{"compound": "GaInScN₃", "space_group": "#156", "method": "PBEsol", "Debye temperature from elastic constants [K]": 584.5}